Computed values

Calculations on ZrTiSi4 (space group F222) with WC yield a density of electronic states g(E) within roughly 0.2 eV on either side of the Fermi level of 0.348 states/eV per atom. With r²SCAN, we obtain for a neutral vacant Ag site in CuAgBr2 (space group P-4m2) (32-atom supercell, elemental reference states) an energy of formation of -0.17 eV.